Computed values

With PBE, we obtain for Au substituting for Co in Fe7Co in Im-3m (1 in 4) a substitutional energy of 0.96 eV.

Calculations on Au substituting for Li (next to 1 Cd, 10 Li and 3 Zn) in Li6CdZn in R-3m (1 in 24) with PET-OMat-S (machine-learned potential) yield a substitutional energy of -1.24 eV.

With PBE, we obtain for a zinc atom occupying an aluminum lattice site (Zn$_{\mathrm{Al}}$) (next to 4 N) in Ga$_{4}$Al$_{2}$N$_{5}$P in P3m1 (1-in-8 replacement) (remark: doubtful: it includes the strain energy of another functional's geometry) a substitutional energy of 1.81 eV.

Calculations on a boron atom occupying a silicon lattice site (B$_{\mathrm{Si}}$) (site 2 of 2) in GeSi$_{5}$N$_{8}$ in I-4 (1-in-10 replacement) with PBE yield a substitutional energy of 2.72 eV.

Calculations on a cobalt atom occupying an iron lattice site (Co$_{\mathrm{Fe}}$) in marcasite-type FeSe$_{2}$ (1-in-8 replacement) with PBEsol yield a substitutional energy of 0.34 eV.

With r2SCAN, we obtain for a zirconium atom occupying a scandium lattice site (Zr$_{\mathrm{Sc}}$) (site 2 of 2) in ScAlO$_{3}$ in R3 (1-in-8 replacement) (remark: doubtful: it includes the strain energy of another functional's geometry) a substitutional energy of 2.51 eV.

Calculations on a manganese atom occupying an iron lattice site (Mn$_{\mathrm{Fe}}$) in CuAl2-type Fe$_{2}$B (1-in-16 replacement) with PET-OMat-S (machine-learned potential) yield a substitutional energy of -0.01 eV.

Calculations on Pt substituting for Ni in CoNi2Si6 in P-3m1 (1 in 8) with PET-OMat-S (machine-learned potential) yield a substitutional energy of -0.05 eV.

Calculations on a vanadium atom occupying a tungsten lattice site in Li$_{2}$ZrWO$_{6}$ in R3 (1-in-4 replacement) with BLYP (remark: doubtful: it includes the strain energy of another functional's geometry) yield a substitutional energy of 2.14 eV.

With LDA, we obtain for a vanadium atom occupying a niobium lattice site in Ta$_{3}$NbC$_{4}$ in Pm-3m (1-in-4 replacement) (remark: doubtful: it includes the strain energy of another functional's geometry) a substitutional energy of 0.53 eV.

Calculations on an antimony atom occupying a selenium lattice site (Sb$_{\mathrm{Se}}$) (site 2 of 2) in Cd$_{2}$Zn$_{2}$Se$_{3}$Te in Pmm2 (1-in-12 replacement) with optB88-vdW (remark: doubtful: it includes the strain energy of another functional's geometry) yield a substitutional energy of 2.13 eV.

Calculations on a nitrogen atom occupying a sulfur lattice site (N$_{\mathrm{S}}$) in stannite Cu$_{2}$CdSnS$_{4}$ in I-42m (1-in-16 replacement) with PBE yield a substitutional energy of 2.49 eV.